formula & system & theory & remark & base-10 logarithm of the uptake rate on W(110) relative to Si3N4 at 150 °C & base-10 logarithm of the uptake rate on W(110) relative to Si3N4 at 250 °C & base-10 logarithm of the uptake rate on W(110) relative to Si3N4 at 350 °C \\
\hline
clean W(110) vs. a-Si3N4 bearing 4.3 NH2/nm² and 4.3 NH/nm² & initial uptake of tetrakis(dimethylamido)hafnium after the inhibitor 1,3-diisopropylimidazol-2-ylidene (100 Pa; a layer with a one-molecule gap in each cell wherever it stays), under 10 Pa of precursor & transition-state theory on r²SCAN+rVV10 (no better than guessing on published processes) & this method missed its lab check on sticking probabilities; first steps on ideal surfaces, not a film's selectivity; one patch of a glass that a learned potential made; the slab has a lower form; this approach missed its lab check on selectivity; uptake on W(110) may be too high & 0.8 & 2.3 & 3.5 \\